First-principles data

formula; space group; system; theory; plasma energy of the conductivity under 0.5 eV by DMFT [eV]
N6SmTi4; C2/m; double counting: following, bands: r2scan, kelvin: 600, wavelength: 633; r2SCAN+DMFT at 600 K with no U on the anions, paramagnetic, from the conductivity under 0.5 eV; 3.08